SrMoPO2 in P4/mmm by DFT-PBEsol -> computed energy gap 0.0 eV
Co3Pt2Si5 in P4/mmm by mBEEF -> computed energy gap 0.0 eV
MoRu5 in Cmmm, #65 by WC -> computed energy gap 0.0 eV
BeHg4Se5 in I-4, #82, +1.6% biaxial strain in the (100) plane by DFT-PBEsol -> computed energy gap 0.0 eV
InSe in I4/mmm, #139, -3% biaxial strain in the (110) plane by HSE12s (remark: doubtful) -> computed energy gap 0.3 eV [experiment: unstrained InSe (phase not stated): band gap = 1.2 eV (direct, bulk)]
Au2Ag6Bi in Immm, #71, at 3 GPa by DFT-HSE06 -> computed energy gap 0.0 eV
La3Y2LuO9 in P3m1, #156 by DFT-HSE06 -> computed energy gap 5.0 eV
ordered Sn0.5Ge0.5Se in Pmn21, #31, +0.5% uniaxial strain along [100] by rev-vdW-DF2 -> computed energy gap 0.5 eV